BaPdAl (P4/nmm) by r2SCAN+rVV10 → interband ε2 (3 eV) 5.1, interband ε2 (5 eV) 3.8
ThCo5 (P6/mmm) by DFT-r2SCAN → resistivity times mean free path along worst axis 17.4 ×10⁻¹⁶ Ω m², spin polarisation of current 44 %
Sr3Co2NbO9 (C2) by r2SCAN+U → quadrupole coupling size (Nb) 12.1 MHz, highest NQR line (Nb) 1.94 MHz
Zr3TaTe8 (R-3m) by r2SCAN+rVV10 → unscreened plasma energy of free electrons 2.62 eV, least unscreened plasma energy over polarisations 0.96 eV, lowest plasmon 17.13 eV, sunlight absorbed by an opaque piece 59 %, daylight through a 10 nm film 63 %, width of hyperbolic range 0.30 eV